formula & space group & system & functional & remark & highest-frequency Γ mode without LO–TO splitting [1/cm] \\
\hline
ScRbTe2 & P63/mmc, hexagonal & - & r2SCAN+D3(BJ) & without LO-TO splitting & 251 \\
L12 AlCu3 & Pm-3m, cubic & - & PET-OMAD-S (machine-learned potential) & without LO-TO splitting & 289 \\
AgTi3 & Pm-3n, cubic & ε_biax = -1% in the (001) plane & EAM (force field) & without LO-TO splitting & 389 \\
NSe2O & P-1, triclinic & - & HSE06+D3(BJ) & without LO-TO splitting & 903 \\